Al2Mn2LaC (space group P4/mmm), neutral aluminum antisite on the manganese site (Al_Mn), supercell size: 24 atoms, reference: pure elements; DFT (PBEsol); formation energy E_f 1.42 eV
GeSi4C4Sn (space group I-4), neutral vacant silicon site (Va_Si), supercell size: 40 atoms, reference: pure elements; DFT (r2SCAN); formation energy E_f 3.87 eV
Ir2Ca3Si4 (space group C2/m), neutral iridium antisite on the calcium site (Ir_Ca) (15-fold site), supercell size: 27 atoms, reference: pure elements; DFT (r2SCAN); formation energy E_f 2.20 eV
Zn2Mg2S3Se (space group Pm), neutral selenium antisite on the sulfur site (Se_S) (site 1 of 3), supercell size: 32 atoms, reference: pure elements; DFT (PBEsol); formation energy E_f 0.31 eV
Pt2HfO6 (space group P-31m), neutral vacant oxygen site (Va_O), supercell size: 27 atoms, reference: pure elements; hybrid DFT (HSE06) (remark: doubtful: it includes the strain energy of another functional's geometry); formation energy E_f 2.69 eV
InPdTi6 (space group Pm-3), neutral vacant indium site (Va_In), supercell size: 32 atoms, reference: pure elements; DFT (PBEsol); formation energy E_f 3.41 eV
Ru3NbGe2 (space group P4/mmm), neutral germanium antisite on the niobium site (Ge_Nb), supercell size: 24 atoms, reference: pure elements; DFT (r2SCAN) (remark: doubtful); formation energy E_f -0.02 eV
VTe2 (space group P-6m2), neutral vacant tellurium site (Va_Te) (site 1 of 4), Te-rich environment, 36 atoms per supercell; rVV10; formation energy E_f 0.83 eV
Mo2WHfSi8 (space group Cmmm), neutral carbon interstitial (C_i), supercell size: 24 atoms, reference: pure elements; DFT (PBEsol); formation energy E_f 2.77 eV
Ga2V3HfN2 (space group P3m1), neutral vacant gallium site (Va_Ga) (next to 6 Ga, 3 Hf and 3 V), supercell size: 32 atoms, reference: pure elements; DFT (r2SCAN); formation energy E_f 2.57 eV
InCo2Sc (space group P4/mmm), neutral indium antisite on the scandium site (In_Sc), supercell size: 32 atoms, reference: pure elements; PET-OMAD-S (machine-learned potential); formation energy E_f 1.21 eV
TiHfSc14 (space group Amm2), neutral vacant scandium site (Va_Sc) (site 1 of 7), supercell size: 32 atoms, reference: pure elements; optB88-vdW (remark: doubtful: it includes the strain energy of another functional's geometry); formation energy E_f 1.79 eV